Calculated properties

BiSbSe₂Te, two-dimensional structure by PBEsol => electron affinity 4.76 eV
SnGeSe₂, two-dimensional structure, +4.5% in-plane biaxial strain by HSE06 => electron affinity 3.70 eV
Ge₂SSe, two-dimensional structure by r2SCAN (remark: doubtful: it relaxed to a cell whose proportions differ from the given one's by over 8%) => electron affinity 3.31 eV
In4TeSeS2, sheet by r2SCAN (remark: doubtful) => electron affinity 4.48 eV
HfSeO, sheet, +2% biaxial strain in its plane by rVV10 (remark: doubtful) => electron affinity 2.62 eV
Bi3AsSe6, sheet, +4.8% uniaxial strain along a shortest lattice vector by PW91+SOC (remark: doubtful) => electron affinity 5.62 eV
Sn₃SSe₅, two-dimensional structure, +1% in-plane biaxial strain by HSE03 (remark: doubtful) => electron affinity 5.17 eV
NaBiCl₄, two-dimensional structure, +1% in-plane biaxial strain by PBEsol+D3 => electron affinity 4.71 eV